Simulation summary

DFT (PBEsol) gives CaZrPd2 in P4/mmm (remark: without LO-TO splitting) a highest optical phonon frequency at Γ of 209 cm^-1.
PET-OMat-S (machine-learned potential) predicts that ErWO4 in Cmmm, No. 65 has an average volume per atom of 13 Å³/atom.